With rev-vdW-DF2, we obtain for the band of the Ge-Cl stretch of Cl bonded to Ge (one mode per cell) at the reacting site before the step H(g) + Cl* → HCl(g) (at a surface Ge atom next to Si) on Cl-capped (001) face of silicon with 2×1 periodicity (2.4 nm² cell) (remark: not checked against measurements) an absolute IR intensity A per cell (E-field perpendicular to the surface) of 7.6 km/mol.

With r²SCAN+rVV10, we obtain for the band of the scissor of CH2 bonded to C and Si (one mode per cell) at the reacting site after the step O-H* + Si(nPr)Cl3 → O-Si(nPr)Cl2* + HCl on amorphous SiO2 slab bearing 4.1 OH per square nanometer of surface (1.5 nm² cell) (remark: not checked against measurements; one small patch, and a learned potential made the glass; the product may have lower forms) an absolute IR intensity A per cell (E-field perpendicular to the surface) of 0.0 km/mol.

With GGA-PBEsol, we obtain for the band of the bend of NH bonded to Hf and Si (mixed with the symmetric N-C stretch of CH3 bonded to N; one mode per cell) at the reacting site after the step N-H* + Hf(NMe2)4 → N-Hf(NMe2)3* + HNMe2 on β-Si3N4(0001) with 6.0 NH2/nm² and 6.0 NH/nm² (1.5 nm² cell) (remark: not checked against measurements; the product may have lower forms) an absolute IR intensity A per cell (E-field perpendicular to the surface) of 140 km/mol.

With GGA-PBEsol, we obtain for the band of the torsion of OH bonded to Ge (one mode per cell) at the reacting site after the step O-H* + HfCl4 → O-HfCl3* + HCl on Ge(100)-(2×1), with one OH and one H on each dimer, and every OH on the same side of the row (1.3 nm² cell) (remark: not checked against measurements; the product may have lower forms) an absolute IR intensity A per cell (E-field perpendicular to the surface) of 0.0 km/mol.

Calculations on the band of the rock of CH3 bonded to Si (the highest in wavenumber of 3 such; one mode per cell) at the reacting site after the step SiMe3(NMe2) → SiMe3* + NMe2* on bare AlN(10-10) (0.9 nm² cell) with r²SCAN+rVV10 (remark: not checked against measurements; the product may have lower forms) yield an absolute IR intensity A per cell (E-field perpendicular to the surface) of 68 km/mol.

With rev-vdW-DF2, we obtain for the band of the bend of OH bonded to Al (mixed with the Al-O stretch of OH bonded to Al; the higher in wavenumber of 2 such; 2 modes per cell) on amorphous Al2O3 slab bearing 7.2 OH per square nanometer of surface (1.1 nm² cell) (remark: not checked against measurements; one small patch, and a learned potential made the glass) an absolute IR intensity A per cell (E-field perpendicular to the surface) of 7.0 km/mol.

With rev-vdW-DF2, we obtain for the band of the Hf-F stretch of F bonded to two Hf (mixed with the skeletal bend at Hf bonded to four F and three O; 2 modes per cell) on amorphous HfO2 with 6.7 F per nm² (1.2 nm² cell) (remark: not checked against measurements; one small patch, and a learned potential made the glass; less sure, as it couples to atoms that were held) an absolute IR intensity A per cell (E-field perpendicular to the surface) of 50 km/mol.

Calculations on the band of the torsion of OH bonded to Sn (3 modes per cell) on hydroxylated rutile SnO2(110), with 4.7 terminal OH and 4.7 bridging OH per nm² (1.3 nm² cell) with GGA-PBEsol (remark: not checked against measurements; rough, from few k-points) yield a total in-plane IR intensity per cell (both components added) of 500 km/mol.

Calculations on the band of the symmetric Zn-F stretch of F bonded to three Zn (mixed with the motion of the slab's own bonds; 6 modes per cell) on fluorinated wurtzite ZnO(0001), with 5.6 bridging F per nm² (1.1 nm² cell) with GGA-PBEsol (remark: not checked against measurements; the slab has an unscreened polarization field; less sure, as it couples to atoms that were held) yield an absolute IR intensity A per cell (E-field perpendicular to the surface) of 82 km/mol.

With rev-vdW-DF2, we obtain for the band of the O-H stretch of weakly hydrogen-bonded OH bonded to three Mg and Mo (2 modes per cell) at the reacting site after the step O-H* + MoO2Cl2 → O-MoO2Cl* + HCl on hydroxylated MgO(111), with 13.1 bridging OH per nm² (0.9 nm² cell) (remark: not checked against measurements; the product may have lower forms) an absolute IR intensity A per cell (E-field perpendicular to the surface) of 8.1 km/mol.